## 4H-SiC(0001):OH (all top Si atoms singly terminated), surface O atom (bonded to H, and to O of the adsorbate; accepting an H bond from O, donating an H bond to O; 0.9 Å above the adsorbate-free surface's top heavy atom) beside reacted atomic O (turned into HO2 (with OH from the slab, on Si)), θ = 1.02 nm⁻²
HSE06 ΔSCF on r²SCAN+rVV10 geometries results
remark: an idealized termination; other products may be lower; less sure, as electrons probably drifted into a level that the hole pulls down
O 1s binding energy (referenced to the vacuum level of the adsorbate-free surface, calibrated to one measured line): 538.19 eV

## gas-phase reaction SiCl(CH3)3 + Si(NH2)3 → Si(CH3)3 + SiCl(NH2)3, second reactant: a molecular model of a K centre, which is a threefold Si with an unpaired electron; surface modeled: silicon nitride
transition-state theory with Eckart tunneling on PBE0-D3(BJ)//ωB97X-D3(BJ) results
remark: not checked against measurements
decadic logarithm of the reaction rate constant in cm³ per molecule per second at 100 °C in the high-pressure limit: -21.9
decadic logarithm of the reaction rate constant in cm³ per molecule per second at 200 °C in the high-pressure limit: -20.5
decadic logarithm of the reaction rate constant in cm³ per molecule per second at 300 °C in the high-pressure limit: -19.6
decadic logarithm of the reaction rate constant in cm³ per molecule per second at 400 °C in the high-pressure limit: -18.9

## α-cristobalite SiO2(101) with 4.9 single silanols per nm², reaction O-W(NtBu)2(NMe2)* + H2O → O-W(NtBu)2(OH)* + HNMe2 (co-reactant's ligand exchange; following O-H* + W(NtBu)2(NMe2)2 → O-W(NtBu)2(NMe2)* + HNMe2; the grafted W is bonded to one O of the surface), 1.63 nm² cell
r²SCAN+rVV10 results
remark: not checked against measurements
adsorption energy before reaction (negative if bound): -0.76 eV
energy of the separated products relative to the separated reactants: 0.07 eV
best-site reaction energy including product desorption, from separated reactants to separated products (best of the sites found): -0.03 eV
ΔE_rxn from the separated reactants to the adsorbed products, prior to desorption: -0.85 eV
desorption energy of the gaseous product: 0.92 eV

## non-crystalline Al2O3 with 7.2 surface OH groups per square nanometer, reaction O-H* + SiH3Me → O-SiH2Me* + H2 (SiH3Me = methylsilane), 1.11 nm² surface unit cell, gas-phase pressure of 10 Pa
transition-state theory on r²SCAN+rVV10 results
remark: this method missed its lab check on sticking probabilities; a higher saddle may lie on the way; includes a surface proton's move; one patch of a glass that a learned potential made; other bonds change too; the slab has a lower form
Arrhenius activation energy referenced to the adsorbed state at 250 °C: 0.60 eV
log10 of the pre-exponential factor for the reaction from the adsorbed state in s⁻¹ at 250 °C: 10.5
log10 k_fwd (k_fwd in s⁻¹, adsorbed reactant) at 250 °C: 4.7

## bare (0001)-oriented cobalt surface, ordered monolayer of the sulfonic acid C12H26O3S (R-SO3H → RSO3* + ½ H2, R = dodecyl), areal density 3.81 nm⁻², 1-molecule supercell
rev-vdW-DF2 results
remark: this kind of calculation missed its lab check; such changes were mostly too negative
overlayer-induced change in work function ΔW: -0.53 eV

## rock-salt HfN [Fm-3m]
r²SCAN + spin-orbit coupling + Boltzmann transport results
remark: the same calculation in r2SCAN missed its lab check
λ_mfp at 295 K, from ρλ/ρ_e-ph: 4.19 nm
electronic mean free path at 295 K, weighted by contribution to the current: 4.35 nm

## Al3Ti (titanium trialuminide) [I4/mmm, #139], atomic site-swapping disorder, D0_22 structure, long-range order parameter S = 0.89 (1 = ordered, 0 = random), static lattice, orientationally averaged
LDA + Kubo-Greenwood on PBEsol geometries results
remark: not checked against measurements
residual resistivity ρ_0: 106 μΩ-cm

## hydroxylated m-ZrO2(-111) with 4.5 bridging OH groups per nm², reaction O-Zr(C5H5)(NMe2)2* + O3 → O-Zr(NMe2)2(C5H5O3)* (oxidant's insertion; following O-H* + ZrCp(NMe2)3 → O-Zr(C5H5)(NMe2)2* + HNMe2; the grafted Zr is bonded to two O of the surface), 1.33 nm² slab cell
r²SCAN+rVV10 results
distance between C and O at the transition state, the shorter of two bonds the reaction forms: 1.86 Å
TS bond distance C-O, longer of the two bonds formed in the reaction: 2.23 Å
lower bound on the imaginary mode frequency at the first-order saddle point: 325 cm-1

## amorphous indium gallium zinc oxide with an atomic ratio of In:Ga:Zn = 10:1:1, In atom (bonded to 6 O; to 5 O without the defect; 2.13 Å from the defect) at an O vacancy (charge +2; the missing O was bonded to 2 In and 1 Zn; nearest metals In at 2.1 Å, Zn at 2.2 Å, In at 2.6 Å, In at 3.3 Å and In at 3.4 Å)
HSE06 on r²SCAN geometries results
remark: such values missed their lab check, which had only other elements; a learned potential made the glass
¹¹⁵In quadrupolar coupling constant C_Q: -228 MHz

## CH2CHCHCO/Ir(211)
r²SCAN+rVV10//rev-vdW-DF2 results
remark: the same calculation in rev-vdW-DF2 missed its lab check
adsorbate binding energy (negative = attractive): -3.93 eV
E_f [CH4(g)/H2O(g)/H2(g) reference]: 3.25 eV

## reaction Mo(N(CH3)2)4(g) + 2 SiH3N(CH3)2(g) → MoSi2(s) + 6 HN(CH3)2(g)
CCSD(T) with measured sublimation enthalpies and rev-vdW-DF2's formation energy of the solid results
heat of reaction at 298 K (ΔH): -3.38 eV

## AlAs (aluminum arsenide), Rh_Al
DD-RSH-CAM results
highest stable charge state: 1 e

## fluorinated β-Ga2O3(010) with 11.6×10¹⁴ F/cm², top Ga atom (originally bonded to 3 F and 2 O) carrying 1 dmae (the surface has 1 F fewer; dmae = 2-dimethylaminoethoxide), lateral cell area of 1.37 nm²
r²SCAN+rVV10 results
remark: the surface is metastable, as it has a lower form
Bader partial charge on the gallium atom: 2.02 e
net Bader charge of all ligands: -0.41 e
Ga atom outward displacement: 0.26 Å
smallest bond length linking the gallium atom to the surface: 1.92 Å
no. of Ga-surface bonds left: 4

## amorphous Si3N4 film surface with NH2 and NH site densities of 4.3 and 4.3 nm⁻², respectively, reaction NH2* + EtOH → OEt* + NH3 (EtOH = ethanol), 1.16 nm² surface unit cell, gas-phase pressure of 10 Pa
transition-state theory on r²SCAN+rVV10 results
remark: this method missed its lab check on sticking probabilities; its edge-sharing tetrahedra may be unusually reactive; one patch of a glass that a learned potential made; the slab has a lower form; with estimated vibrations
log10 of the pre-exponential factor for the reaction from the adsorbed state in s⁻¹ at 250 °C: 10.8
log10 k_fwd (k_fwd in s⁻¹, adsorbed reactant) at 250 °C: -4.1

## Mo3Al [Pm-3n], Mo on Al's site
PBEsol + dilute-defect thermodynamics results
remark: not checked against measurements
effective defect formation energy in the stoichiometric compound at low temperature: 1.36 eV

## Pb2ZrTiO6 (PZT 50/50) [R3m, #160], Mo_Zr
DD-RSH-CAM results
d_NN(Mo–O) at q = +2: 1.76 Å
displacement of Mo from the lattice site in charge state +2: 0.07 Å
d_NN(Mo–O) at q = +1: 1.73 Å
displacement of Mo from the lattice site in charge state +1: 0.06 Å
d_NN(Mo–O) at q = 0: 1.89 Å
displacement of Mo from the lattice site in charge state 0: 0.10 Å